Computed values

At the DFT (r2SCAN) level, an O atom (bonded to 3 Ga; 2.81 Å from the defect) at an O vacancy (charge +2; the missing O was bonded to 3 Ga; nearest metals Ga at 1.9 Å, Ga at 2.2 Å, Ga at 2.3 Å, Ga at 3.0 Å and Ga at 3.5 Å) in amorphous Ga-Zn-O with Ga:Zn = 5:1 (remark: such values missed their lab check; a learned potential made the glass) shows a ¹⁷O quadrupole coupling constant (C_Q) of 4.48 MHz and a ηQ of 0.60. According to LAK on r2SCAN geometries, an O atom (bonded to 2 In, 1 Ga and 1 Zn; 3.90 Å from the defect) at interstitial H (charge -1; as a hydroxyl; nearest metals Zn at 2.5 Å, Zn at 2.5 Å, Ga at 2.6 Å, Ga at 2.6 Å and Ga at 2.9 Å) in a-InGaZnO (In:Ga:Zn = 1:2:1) (remark: such values missed their lab check; a learned potential made the glass; metals trap two of the electrons, and in HSE06 such forms are almost never as stable as charge +1; includes a lasting rearrangement of the glass) has a ¹⁷O quadrupole coupling constant (C_Q) of 3.09 MHz. According to HSE06 on r2SCAN geometries, an O atom (bonded to 1 In, 1 Ga and 2 Zn; 3.80 Å from the defect) at interstitial H (charge +1; as a hydroxyl; nearest metals Zn at 2.3 Å, Ga at 2.5 Å, Ga at 2.6 Å, In at 2.6 Å and In at 2.9 Å) in a-InGaZnO (In:Ga:Zn = 2:1:3) (remark: such values missed their lab check; a learned potential made the glass) has a ¹⁷O quadrupole coupling constant (C_Q) of 2.55 MHz. At the HSE06 on r2SCAN geometries level, an O atom (bonded to 3 Ga; 3.79 Å from the defect) at interstitial H (charge +1; as a hydroxyl; nearest metals Ga at 2.3 Å, Ga at 2.4 Å, Ga at 2.6 Å, Zn at 2.6 Å and Zn at 3.0 Å) in amorphous Ga-Zn oxide (Ga:Zn = 2:1) (remark: such values missed their lab check; a learned potential made the glass) shows a ¹⁷O quadrupole coupling constant (C_Q) of 6.03 MHz. According to HSE06 on r2SCAN geometries, an O atom (bonded to 4 In; 3.31 Å from the defect) at interstitial H (charge -1; as a hydroxyl; nearest metals Ga at 2.4 Å, In at 2.5 Å, In at 2.6 Å, In at 2.6 Å and In at 2.9 Å) in amorphous In-Ga-O with In:Ga = 2:1 (remark: such values missed their lab check; a learned potential made the glass; it may ionize in a larger cell; metals trap two of the electrons, and in HSE06 such forms are almost never as stable as charge +1; the sign means little, as η is near 1) has a ¹⁷O quadrupole coupling constant (C_Q) of 3.02 MHz. At the HSE06 on r2SCAN geometries level, an O atom (bonded to 3 In and 1 Ga; 3.62 Å from the defect) at an O vacancy (charge 0; the missing O was bonded to 1 In, 2 Ga and 1 Zn; nearest metals Ga at 1.5 Å, Zn at 1.8 Å, In at 2.3 Å, Ga at 2.8 Å and Zn at 3.1 Å) in a-InGaZnO (In:Ga:Zn = 1:4:1) (remark: such values missed their lab check; a learned potential made the glass) shows a ¹⁷O quadrupole coupling constant (C_Q) of 3.60 MHz. At the DFT (r2SCAN) level, an O atom (bonded to 3 In and 1 Zn at 2.06 to 2.27 Å) in amorphous In-Zn-O with In:Zn = 5:1 (defect-free, quenched sample 6) (remark: such values missed their lab check; a learned potential made the glass) shows a ¹⁷O quadrupole coupling constant (C_Q) of -0.87 MHz and a ηQ of 0.66. At the LAK on r2SCAN geometries level, an O atom (bonded to 4 Zn; to 5 Zn without the defect; 3.57 Å from the defect) at an O vacancy holding two H (charge 0; as two H on metals; the missing O was bonded to 1 Ga and 3 Zn; nearest metals Ga at 1.6 Å, Zn at 2.1 Å, Zn at 2.2 Å, Zn at 3.0 Å and Zn at 3.5 Å) in amorphous Ga-Zn oxide (Ga:Zn = 1:5) (remark: such values missed their lab check; a learned potential made the glass; includes a lasting rearrangement of the glass) shows a ¹⁷O quadrupole coupling constant (C_Q) of -2.89 MHz.